Simulation summary

amorphous SiO2 with a surface Si-CH3 density of 4.1 nm⁻², C atom (in a molecule with no bond to the surface; bonded to 2 H, N and C) of intact adsorbed (3-aminopropyl)triethoxysilane, surface coverage 0.69 nm⁻² by r2SCAN ΔSCF on r2SCAN+rVV10 geometries (remark: not checked against measurements; one small patch, and a learned potential made the glass) -> core-level C 1s binding-energy shift (relative to C bonded to 2 H, N and C in gaseous APTES) -0.99 eV, initial-state part of the C 1s shift (relative to C bonded to 2 H, N and C in gaseous APTES) -0.17 eV, final-state (screening) part of the C 1s shift (relative to C bonded to 2 H, N and C in gaseous APTES) -0.82 eV
bare (110)-oriented molybdenum surface, C atom (bonded to H and 2 N, and to Mo of the surface) of intact adsorbed imidazole, surface coverage 0.89 nm⁻² by r2SCAN ΔSCF on r2SCAN+rVV10 geometries (remark: not checked against measurements) -> core-level C 1s binding-energy shift (relative to C bonded to H and 2 N in gaseous imidazole, after adding the adsorbate-free surface's work function) -2.13 eV, initial-state part of the C 1s shift (relative to C bonded to H and 2 N in gaseous imidazole, after adding the adsorbate-free surface's work function) 1.05 eV, final-state (screening) part of the C 1s shift (relative to C bonded to H and 2 N in gaseous imidazole, after adding the adsorbate-free surface's work function) -3.18 eV